First-principles data

Compound & Space group & System & Theory & DP constant for holes [eV] \\
\hline
ZnCu2SiTeS3 & Cm & - & strained cells' levels (r2SCAN, without spin-orbit coupling) & 1.8 \\
wurtzite LaN & P63mc & - & strained cells' levels (r2SCAN, without spin-orbit coupling) & 0.6 \\
BeCdSe2 & I-42d & temperature: 300, bands: hse06, carriers: holes, doping: 19 & strained cells' levels (r2SCAN, without spin-orbit coupling) & 1.2 \\
Sn2Ni2VSc & R3m & - & strained cells' levels (r2SCAN, without spin-orbit coupling) & 1.8 \\
Be2MgTe3 & Cc & - & strained cells' levels (r2SCAN, without spin-orbit coupling) & 2.2 \\
CuPt-ordered GaAlAs2 & R3m & - & strained cells' levels (r2SCAN, without spin-orbit coupling) & 2.8 \\
M'-TaYO4 & - & - & strained cells' levels (r2SCAN, without spin-orbit coupling) & 0.9 \\
InBiTe & Pnma & - & strained cells' levels (r2SCAN, without spin-orbit coupling) & 1.9 \\
half-Heusler LiZnAs & F-43m & - & strained cells' levels (r2SCAN, without spin-orbit coupling) & 1.8 \\
CaRbAs & P4/nmm & - & strained cells' levels (r2SCAN, without spin-orbit coupling) & 2.3 \\
GaZnPS & R3m & - & strained cells' levels (r2SCAN, without spin-orbit coupling) & 3.0 \\
RuSi2 & Cmce & - & strained cells' levels (r2SCAN, without spin-orbit coupling) & 1.5 \\